According to optB86b-vdW on r²SCAN geometries, Nb dissolved in rhodium aluminide (RhAl) (No. 221) (rich limits from the elemental reference phases or the onset of spontaneous vacancy formation, neglecting secondary compound phases) (remark: the same calculation in r2SCAN missed its lab check; this route is in doubt) has an equilibrium activation energy Q for diffusion via Rh vacancies in the Rh-rich limit, measured from its lowest-energy site of 7.65 eV and an equilibrium activation energy Q for diffusion via Rh vacancies in the Al-rich limit, measured from its lowest-energy site of 3.29 eV.